We ran HSE06 on r²SCAN geometries on a Zn atom (bonded to 4 O; 3.82 Å from the defect) at an O vacancy (charge +2; the missing O was bonded to 1 In and 3 Zn; nearest metals Zn at 2.3 Å, Zn at 2.3 Å, Zn at 2.5 Å, In at 2.5 Å and Zn at 3.1 Å) in amorphous In-Zn mixed oxide with a molar In-to-Zn ratio of 1:3 (remark: such values missed their lab check; a learned potential made the glass; includes a lasting rearrangement of the glass) and found that its C_Q(⁶⁷Zn) is 23.9 MHz. We ran r²SCAN with semicore states on a Zn atom (bonded to 4 O at 1.93 to 1.99 Å) in amorphous In-Zn mixed oxide with a molar In-to-Zn ratio of 1:5 (quenched, defect-free, sample ID 3) (remark: such values missed their lab check; a learned potential made the glass) and found that its C_Q(⁶⁷Zn) is -14.2 MHz.